Simulation summary

## an extra Ir atom in amorphous Si3N4, charge +1, mean over cells
r2SCAN meta-GGA results
remark: a learned potential made the glass; the guest binds to a flaw of the glass in some cells
Bader charge of iridium (Ir) at the beginning of the diffusion hop: 0.10 e
total spin moment at the initial state (IS) of the hop: 0.5 μB
nearest-neighbour distance of Ir in the initial state of migration: 2.03 Å
E_strain of the glass (initial state of migration): 2.46 eV

## CF3C(O)2CHC(CF3)O* → CHC(CF3)O* + CF3C(O)O* on Ir(211)
RPBE//rev-vdW-DF2 results
remark: not checked against measurements
reaction energy relative to isolated adsorbed species, without coadsorbate interactions: -1.98 eV

## α-cristobalite SiO2(101) with 4.9 single silanols per nm², N atom (in C12H34N4Zr; bonded to H, 2 C and Zr) of reacted Zr(NEtMe)4 (turned into C12H34N4Zr (with H2 from the slab, on O)), coverage 0.61 per nm²
PBEsol ΔSCF on r²SCAN+rVV10 geometries results
remark: not checked against measurements; other products may be lower
N 1s core-electron binding energy shift ΔCEBE relative to N with 2 C and Zr as bonded neighbours in Zr(NEtMe)4 vapour: 2.84 eV

## pristine RuAl(110), F atom (in C4F3; bonded to C; F-C 1.31 Å; one of 2 alike) of reacted hexafluorobutadiene (split into 3 × F (on Al and Ru) and C4F3 (on Al and Ru)), areal coverage of 1.00 per square nanometer
PBEsol ΔSCF on r²SCAN+rVV10 geometries results
remark: its lab check passed, but had no case like this; other products may be lower
Fermi-referenced F 1s XPS binding energy calibrated to a single measured peak: 687.50 eV

## the gas-phase ion-pair formation e⁻ + GaMe(O2CH) → Ga(O2CH)⁺ + CH3⁻ + e⁻
B2GP-PLYP-D3(BJ)//ωB97X-D3(BJ) results
remark: not checked against measurements
reaction threshold energy from thermochemistry at 0 K: 10.34 eV

## the reaction Ru(C6H6)* → Ru* + C6H6* on Ru(10-11)
optB88-vdW//rev-vdW-DF2 results
remark: this method puts whole depositions too far uphill
reaction energy relative to isolated adsorbed species, without coadsorbate interactions: -0.40 eV

## monoclinic HfO2, interstitial hydrogen neighboring strontium on the hafnium site, overall spin moment 0 μB when the defect charge is +1, 1 μB when it is 0
HISS results
remark: one charge is never the lowest (negative U); from an extrapolated curve; such values missed their lab check
relaxation energy in charge state +1, from the equilibrium geometry of charge state 0: 3.07 eV
HR factor, q = +1, starting at the q = 0 geometry: 68

## transition state in the aqueous cleavage of the Al-O bond of Al(OH)2(H2O)-OSi(OH)3 (a cluster model of a silicate of Al) by acid hydrolysis with H3O⁺, 3 further explicit waters, etchant at 1 mol/L, hydrolysis; at this point: Al-O breaks
ωB97M-V/SMD//B3LYP-D4 results
Al(central)–O(leaving) Wiberg index: 0.12
IAO partial charge of the central Al: 1.57 e
IAO-derived partial atomic charge on the O being displaced: -0.86 e

## one In atom on free-standing monolayer h-BN with a 21.8° tilt boundary of pentagons and heptagons, with B-B bonds, where it lands from above, in a periodic sheet of 96 atoms
r²SCAN+rVV10 results
remark: the cell has a second, opposite boundary
HOMO energy relative to the vacuum level on the atom's side: -3.34 eV
absolute LUMO level on the vacuum scale, atom side: -2.36 eV

## amorphous InGaZnO4 (cooled at 270 K/ps), H atom (neighbours In at 1.78 Å (which has 5 O), Zn at 1.89 Å (3 O); nearest O at 2.53 and 2.66 Å) at an O vacancy holding two H (charge 0; as two H on metals; the missing O was bonded to 2 In and 1 Ga; nearest metals Ga at 1.8 Å, In at 2.3 Å, Zn at 2.8 Å, In at 2.9 Å and Zn at 3.5 Å)
LAK on r²SCAN geometries results
remark: such values missed their lab check, which had only other elements; a learned potential made the glass; includes a lasting rearrangement of the glass
²H quadrupolar coupling constant (C_Q): 0.064 MHz
asymmetry parameter η of the electric field gradient tensor: 0.12

## gaseous NiF3, name: nickel trifluoride
ωB97M-V//ωB97X-D3(BJ) results
spin multiplicity of the ground state: 4

## GaN(0001), with H on three in four of the top Ga atoms, band of the Ga-H stretch of GaH bonded to three N (9 modes per cell), slab model with a cell area of 1.0 nm²
r²SCAN+rVV10 results
remark: not checked against measurements; the slab has an unscreened polarization field
surface-normal component of the infrared intensity per cell: 260 km/mol

## Ru-Al compound Ru2Al3 [I4/mmm, tetragonal], Os2Al3 prototype, [001] tensile loading, all other stresses zero
r2SCAN meta-GGA results
volume strain εV in tension at ε = 1%: 0.5 %
volume strain εV in tension at ε = 2.5%: 1.2 %
volume strain εV in tension at ε = 5%: 2.4 %
volume strain εV in tension at ε = 7.5%: 3.7 %
volume strain εV in tension at ε = 10%: 4.9 %
volume strain εV in tension at ε = 12.5%: 6.3 %

## Y,Ga-codoped polar orthorhombic (Pca2_1) Hf0.5Zr0.5O2 with Y on 3.12% and Ga on 3.12% of the cation sites and compensating vacancies on 1.56% of the O sites, 0 GPa, Hf15Zr15YGaO63 quasirandom supercell, single configuration
r²SCAN+rVV10 results
remark: not checked against measurements
computed band gap (counting any defect levels): 3.97 eV

## surface reaction MoHO2F* + H* ⟶ MoO2F* + H2* on the Mo(110) slab
RPBE//rev-vdW-DF2 results
remark: this method puts whole depositions too far uphill
reaction energy relative to isolated adsorbed species, without coadsorbate interactions: 0.75 eV

## Si at the coincidence interface between Cu(111) and bilayer graphene, a single solute atom per 0.66 nm², 12:13 in-plane cell ratio, misoriented by 16.1°, graphene strained -1.5%/-1.5%
r²SCAN+rVV10 results
remark: not checked against measurements; an idealized interface, with no sites tried inside the graphene
min E_seg vs. substitutional solute in bulk Cu (E_seg < 0: segregation favored): -0.40 eV

## beta-Si3N4 [P63/m], C on Si's site, neutral, 1e20 defects/cm³, averaged over directions
HSE06 (partly with r²SCAN force constants) + T-matrix and Boltzmann transport results
remark: the same calculation in r2SCAN missed its lab check; this method makes the pure crystal's conductivity far too high
kL (T = 300 K, boundary scattering length 20 nm): 21.5 W/m-K
kL (T = 300 K, boundary scattering length 100 nm): 51.0 W/m-K
kL (T = 300 K, boundary scattering length 1000 nm): 105 W/m-K

## gas-phase reaction Hf(OtBu)4 + H2S → Hf(OtBu)3(SH) + tBuOH
transition-state theory on ωB97M-V//PBE0-D3(BJ) results
remark: not checked against measurements; the saddle lies below the separated products; the barrier from the reactants' complex may be much higher
log10 of the pseudo-first-order rate coefficient (s⁻¹) at 200 °C under 100 Pa of the co-reactant: -1.2
log10 of the pseudo-first-order rate coefficient (s⁻¹) at 300 °C under 100 Pa of the co-reactant: -1.0
log10 of the pseudo-first-order rate coefficient (s⁻¹) at 400 °C under 100 Pa of the co-reactant: -0.9

## the gas-phase dissociative ionization e⁻ + ZrF(NMe2)2 → ZrF(NMe2)⁺ + NMe2 + 2 e⁻
PBE0-D3(BJ)//ωB97X-D3(BJ) results
remark: not checked against measurements
reaction threshold energy from thermochemistry at 0 K: 10.02 eV

## amorphous AlF3, reaction Al(CH3)2* + F* + Al(CH3)3(g) → Al(CH3)3* + AlF(CH3)2(g) at a top Al atom (originally bonded to 5 F), 1.39 nm² cell
HSE06-D3(BJ)//r²SCAN+rVV10 results
remark: not checked against measurements; a state may be metastable; one site of one small amorphous model
ligand uptake energy (negative = exothermic): 0.78 eV

## reaction CpH* → (Cp)* + H* on Si-terminated tetragonal MoSi2(112)
harmonic transition-state theory on r²SCAN+rVV10//rev-vdW-DF2 results
remark: the same calculation in rev-vdW-DF2 missed its lab check on barriers; the surface itself rearranges
log10 of the backward rate constant in site⁻¹ s⁻¹ at 300 °C and unit coverages: 5.0

## pristine MgO(100) surface, reaction Mg* + 2 HCl(g) + PMe3(g) → Mg vacancy holding 2 H + MgCl2(PMe3)(g) at a top Mg atom (originally bonded to 5 O), in-plane supercell area: 1.41 nm2
RPBE//r²SCAN+rVV10 results
remark: not checked against measurements
overall reaction energy per atom removed: -0.08 eV

## Ga2O3 [C2/m], β-gallia-type structure, axes b < c < a, β = 104°, in uniaxial strain normal to (100), lateral lattice held
RPBE results
remark: past the first instability in r2SCAN
tensile Cauchy stress σ at a strain of 9%: 7.43 GPa

## amorphous InGaZnO_x (In/Ga/Zn molar ratio 5/1/6), Zn atom (bonded to 4 O; 2.48 Å from the defect) at interstitial H (charge -1; as a hydroxyl; nearest metals Zn at 2.4 Å, Zn at 2.5 Å, Zn at 2.5 Å, Ga at 2.7 Å and In at 2.8 Å)
r2SCAN meta-GGA results
remark: such values missed their lab check; a learned potential made the glass; it may ionize in a larger cell; metals trap two of the electrons, and in HSE06 such forms are almost never as stable as charge +1; includes a lasting rearrangement of the glass
⁶⁷Zn NQCC (C_Q): 25.7 MHz
asymmetry parameter η of the electric field gradient tensor: 0.39